First-principles data

At the DFT (PBEsol) level, a (100)-oriented copper(II) tantalate surface in P-1, #2 (7.3 Å thick layer) (remark: not the ground state) shows a maximum spin magnetic moment on a single atom of 0.607 Bohr magnetons. At the HSE06 hybrid DFT level, Ba2UCoO6 in Fm-3m shows a maximum spin magnetic moment on a single atom of 2.651 Bohr magnetons. According to HSEsol, a (110)-oriented fluorite neptunium dioxide surface (9.4 Å thick layer) has a maximum spin magnetic moment on a single atom of 2.662 Bohr magnetons. At the r2SCAN meta-GGA level, a Rh dopant on a Cu site (Rh_Cu) in delafossite YCuO2 in R-3m, #166 (14.3% Rh doping) (remark: doubtful: differences from other cells or methods may come from unequal k-meshes, smearings or other settings) shows a maximum spin magnetic moment on a single atom of 1.381 Bohr magnetons. At the r2SCAN meta-GGA level, Mg5NiO6 in C2/m, #12 shows a maximum spin magnetic moment on a single atom of 1.642 Bohr magnetons. At the BEEF-vdW level, Sr3Mn2O7 in I4/mmm, #139 (remark: not the ground state) shows a maximum spin magnetic moment on a single atom of 2.628 Bohr magnetons. At the DFT-LDA level, a Cl dopant on a S site (Cl_S) in Na2HSI in P21/m, #11 (substitution level 1/8) (remark: doubtful: differences from other cells or methods may come from unequal k-meshes, smearings or other settings) shows a maximum spin magnetic moment on a single atom of 0.253 Bohr magnetons. According to HSE06 hybrid DFT, a (101)-oriented K2MnCl4Br2 surface in I4/mmm, #139 (11.3 Å thick layer) has a maximum spin magnetic moment on a single atom of 3.331 Bohr magnetons.